First-principles data

GGA-PBEsol predicts that Fe3Ni2 (Fmmm) (+1% biaxial strain in the (001) plane) has a net moment of 1.67 μB/atom. Experiment gives unstrained Fe0.6Ni0.4 (alloy, Fm-3m) a saturation moment per atom of 1.82 μB. PBE+U predicts that KBaCrO3 (Cmce) has a net moment of 0.00 μB/atom. GGA-PBEsol gives CrKAs$_{2}$S$_{7}$ (C2, no. 5) (+2.4% biaxial strain in the (001) plane, other dimensions held) a net moment of 0.27 μB/atom. BLYP gives hafnium tungsten vanadium oxide (Hf$_{2}$WVO$_{8}$) (Cmmm, no. 65) a net moment of 0.25 μB/atom. LDA predicts that intermetallic NaMnBi (P4/nmm, no. 129) (+1.5% biaxial strain in the (110) plane, other dimensions held) has a net moment of 0.00 μB/atom. r²SCAN predicts that indium cobalt fluoride (In$_{2}$CoF$_{4}$) (I4/mmm, no. 139) has a net moment of 0.43 μB/atom. GGA-PBEsol predicts that vanadium niobium oxide (VNbO$_{4}$) (I-4m2, no. 119) (+0.5% biaxial strain in the (100) plane) has a net moment of 0.31 μB/atom. GGA-PBEsol predicts that EuGeN$_{2}$ (P3m1, no. 156) (+2.4% uniaxial strain along [1-100]) has a net moment of 1.67 μB/atom. GGA-PBEsol predicts that OsTl$_{2}$Cl$_{3}$Br$_{3}$ (Fmm2, no. 42) (+2.4% biaxial strain in the (001) plane) has a net moment of 0.22 μB/atom. r²SCAN predicts that SrLuMn4O7 (Cc) has a net moment of 0.08 μB/atom. WC predicts that a 2D slab of manganese bismuth telluride (MnBi$_{2}$Te$_{4}$) (+3% biaxial strain in its plane) has a net moment of 0.71 μB/atom. LDA gives Pd$_{2}$Co$_{2}$SiGe (P-6m2, no. 187) (remark: not the ground state) a net moment of 0.08 μB/atom.